Computed values

crystal; symmetry; case; method; remark; result
NiMg4O5; C2/m; (100) facet, 12.8-Å-thick slab; r²SCAN+rVV10; -; net moment 0.2 μB/atom
Os4YLa; F-43m; yttrium-site strontium, substituted fraction x = 1/4; TM; -; density of states within about 0.4 eV of the Fermi level 1.093 states/eV per atom
Ru2WNbTa2; Cmmm; -; AM05; -; density of states within about 0.4 eV of the Fermi level 0.762 states/eV per atom
Sc5PSe4; I4/m; (100) facet, 17.0-Å-thick slab; HSE03; -; density of states within about 0.2 eV of the Fermi level 0.505 states/eV per atom
Rh2BaSi2; P2_1/c; (010) facet, 6.6-Å-thick slab; HSE06; doubtful: it includes the strain energy of another functional's geometry; surface energy 1.3 J/m2
ordered Hf0.5Zr0.25Ti0.25Se2; P3m1; neutral missing selenium atom (site 8 of 8), 36-site supercell; rVV10; -; density of states within about 0.4 eV of the Fermi level 0.397 states/eV per atom
Zn8Ta; I4/mmm; (100) facet, 16.3-Å-thick slab; HSE06; -; density of states within about 0.2 eV of the Fermi level 0.305 states/eV per atom
Co4TaHf2Ge2Si2; Imm2; -; PET-OMat-S (machine-learned potential); -; "shear modulus (Hill average) 105.6 GPa; Young's modulus (Hill average) 265.5 GPa; highest zone-centre vibration of the computed cell 426.6 cm⁻¹; energy of mixing from Ta3Co4Ge2Si2 and Hf3Co4Ge2Si2 in the Immm structure -15.45 meV/atom; Poisson's ratio (Hill average) 0.257; longitudinal speed of sound in a polycrystal 5.543 km/s"